Calculated properties

| Compound | Space group | Theory | Volume-normalized absorption cross section of a small nanosphere in water (400–700 nm) [μm²/μm³] | Volume-normalized absorption cross section of a small nanosphere in water (700–1350 nm) [μm²/μm³] |
|---|---|---|---|---|
| La5PtIn2 | Pbam | r2SCAN | 25 | 5.8 |
| Y5Ru | P4/mmm | r2SCAN | 20 | 6.3 |
| Hf4SnC2Bi | P-6m2 | r2SCAN | 17 | 5.9 |
| La2Ge2Bi | Cmmm | r2SCAN+rVV10 | 13 | 5.5 |
| Ca3Zn2Al7 | R-3m | r2SCAN | 13 | 3.7 |
| IrCu2Zn | P4/mmm | r2SCAN | 16 | 5.3 |
| Ti2NiPt | Pmmn | r2SCAN | 11 | 4.0 |
| Mg8IrBi2 | C2/m | r2SCAN | 11 | 4.9 |
| Fe2NiGaN | P4/mmm | r2SCAN | 12 | 4.0 |
| Ca4MgGa3 | P4/mmm | r2SCAN | 22 | 7.1 |
| La2NiPt4Ga3 | P-4m2 | r2SCAN | 22 | 4.7 |
| ZrTcSb | I4/mmm | r2SCAN | 9.9 | 6.2 |
| Cu3P | P63cm | r2SCAN | 11 | 3.4 |
| Ba4Au | Pm-3m | r2SCAN | 63 | 7.7 |
| PdCuAg2 | F-43m | r2SCAN | 25 | 5.0 |
| LuNiAl4 | Cmcm | r2SCAN | 11 | 4.3 |